| Formula | Case | Method | Remark | Energy relative to the polar orthorhombic Pca2_1 phase [meV per formula unit] |
|---|---|---|---|---|
| magnesium-doped tetragonal Hf0.5Zr0.5O2 (space group P42/nmc) with Mg on 6.25% of its cation sites and compensating vacancies on 3.12% of its O sites | fully relaxed, single Hf15Zr15Mg2O62 SQS | DFT-LDA | the same calculation in r2SCAN+rVV10 missed its lab check | -9.2 |
| Be-doped orthorhombic Pbcn HfO2 with 3.12% of cation sites doped and charge-compensating O vacancies on 1.56% of O sites | fully relaxed, single Hf31BeO63 SQS | r2SCAN+rVV10 | not checked against measurements | 65.4 |
| monoclinic ZrO2, space group P21/c, doped with beryllium (9.38% of cation sites) and containing 4.69% compensating oxygen vacancies | fully relaxed, single Zr29Be3O61 SQS | r2SCAN+rVV10 | not checked against measurements; a more distorted form of the stress-free polar phase is lower | -51.8 |
| Ca-substituted Pbca HfO2 (3.12% of cation sites) carrying both compensating (1.56%) and uncompensated (1.56%) vacancies on the O sublattice | fully relaxed, single Hf31CaO62 SQS | r2SCAN+rVV10 | not checked against measurements | -15.9 |